1. TaO(AsO4) (Pnma, No. 62): r2SCAN density 5.81 g/cm³, energy above competing phases 10 meV/atom, cohesive energy 5.75 eV/atom